DFT results

At the DFT-PBEsol level, K₂NaP [F4̄3m] shows a min. optical phonon freq. at Γ (imag. as negative) of 100.7 cm-1 and a birefringence Δn (ne − no) of 0.000. At the DFT-r2SCAN level, NiInSn [Ima2] shows a ρ_calc of 8.788 g/cm3, a mean nearest-neighbor separation of 2.720 angstrom, an average distance between In and its 15 nearest neighbours of 3.160 angstrom and an average distance between Sn and its 15 nearest neighbours of 3.160 angstrom. According to rVV10, Au3SF2 [Immm] has a volume of 17.7 Å^3/atom. At the DFT-r2SCAN level, AISe [P3m1] shows a ΔHf of -0.44 eV/atom. In the lab, AgInSe2 (I-42d) shows a formation enthalpy of -241.8 kJ/mol. At the DFT (LDA) level, TiZrSn₂As₂ [P4mm] (remark: doubtful: it includes the strain energy of another functional's geometry) shows a ΔHf of -0.46 eV/atom. According to DFT-PBEsol, In₂BN₂As [P3m1] has a density of states within about 0.4 eV of the Fermi energy of 0.140 states/eV per atom. According to DFT-r2SCAN, In2Bi [P63/mmc] has a min. optical phonon freq. at Γ (imag. as negative) of -29.08 cm-1. At the DFT-HSE06 level, Sr₂AgAuO₄ [C2/m] (+0.5% isotropic strain within the (100) plane) shows a first-shell Sr bond distance (max.) of 2.604 angstrom and an out-of-plane strain normal to (100) of -0.395 %. According to DFT-PBEsol, Sr₃OS₂ [P3̄m1] has a highest Γ-point phonon frequency of the simulation cell of 329.8 cm-1. At the DFT-r2SCAN level, MgTeSe₄ [P2/c] shows a ΔHf of -0.31 eV/atom. At the SCAN level, CaLaS₂ [R3̄m] (remark: doubtful: it includes the strain energy of another functional's geometry) shows a ΔHf of -2.42 eV/atom. At the DFT-r2SCAN level, SrLa2SnO6 [R3] (on the lattice of CaLa2SnO6) shows a min. optical phonon freq. at Γ (imag. as negative) of 97.20 cm-1, a ⟨ε∞⟩ of 4.096, a n∞ (orientational average) of 2.024 and a birefringence Δn (ne − no) of -0.080. According to DFT-PBEsol, Ba₃SiO [Imma] (3 GPa) has a volume of 27.7 Å^3/atom. According to r2SCAN-L, Hf₂RhAg₃ [P4mm] has a volume of 18.0 Å^3/atom. According to DFT-PBEsol, In₃GaBi₄ [P4̄m2] (remark: without LO-TO splitting) has a highest optical phonon frequency at Γ of 172 cm-1. At the SevenNet-l3i5 (machine-learned potential) level, K₂SnTaO₆ [Fm3̄m] shows an isotropic aggregate VP of 6.653 km/s, a transverse wave speed cT in a polycrystalline solid of 3.601 km/s and a θD^el of 500.1 K. At the vdW-DF3-opt2 level, WSi [P2₁3] shows a calculated E_gap of 0.00 eV. At the r2SCAN+D3(BJ)-ATM level, KCuSe [Cmcm] (remark: without LO-TO splitting) shows a highest optical phonon frequency at Γ of 332 cm-1. According to r2SCAN+SOC, GaB₄As₄Sb [Imm2] has a ΔHf of 0.03 eV/atom. At the SCAN level, CdZn₂S₃ [I4̄m2] (+0.75% isotropic strain within the (001) plane) shows a calculated lowest direct band-gap energy E_dir of 2.070 eV. At the r2SCAN+rVV10 level, Sc3In2YN6 [P-3m1] shows a ΔHf of -1.44 eV/atom. According to PET-OMAD-S (machine-learned potential), c-boron nitride (-0.5% isotropic strain within the (111) plane) has an orientation-averaged phonon thermal conductivity at room temperature of 860.1 W/m-K, a lattice thermal conductivity perpendicular to the c axis at room temperature of 862.7 W/m-K, a κL along the c axis at room temperature of 854.9 W/m-K and a mean phonon thermal conductivity κph at room temperature, excluding phonon-isotope scattering of 1627 W/m-K. When unstrained BN (cubic, F-43m) is measured, the thermal conductivity is 6 W/(cm K) (polycrystal). When unstrained BN (zincblende, F-43m) is measured, the thermal conductivity is 7.6 W/(cm K), or 760 W/(m K) (298 K). At the DFT-PBEsol level, HfMoGe [Pnma] (+1.5% isotropic strain within the (100) plane) shows a min. optical phonon freq. at Γ (imag. as negative) of 79.49 cm-1. According to DFT-r2SCAN, SrReF₆ [R3̄] has a calculated E_gap of 2.63 eV. According to DFT-r2SCAN, LaAgIn₃ [I4mm] has a product of resistivity and electron mean free path along the c direction of 70.82 10⁻¹⁶ Ω m². At the PET-MAD-S 1.6 (machine-learned potential) level, Sn₄Se₃S₃ [P2/m] (remark: doubtful: it includes the strain energy of another functional's geometry) shows a ΔHf of -0.41 eV/atom. According to DFT-r2SCAN, CaZnOTe [P63mc] (on the lattice of SrZnOTe) has a mean nearest-neighbor separation of 2.242 angstrom and an avg. NN distance at the Ca site (3 neighbors) of 2.457 angstrom. According to optB88-vdW, W2GeSi3 [P4/mmm] has a density of states within about 0.4 eV of the Fermi energy of 0.164 states/eV per atom. At the PBE0 level, CaZrSi₂O₇ [C2] shows a calculated E_gap of 7.37 eV. At the DFT-PBEsol level, InBNP [R3m] (15 GPa) (remark: without LO-TO splitting) shows a highest optical phonon frequency at Γ of 1033 cm-1. According to PET-OMat-S (machine-learned potential), Sc₄Al₃N₇ [R3m] has a volume of 10.2 Å^3/atom. According to DD-RSH-CAM+SOC, SbNTe [P2₁/c] (+1% isotropic strain within the (001) plane) (remark: doubtful: the cells may differ in a second way, such as a distortion that only some of them made, so their differences needn't come from the stated change) has a calculated E_gap of 1.19 eV.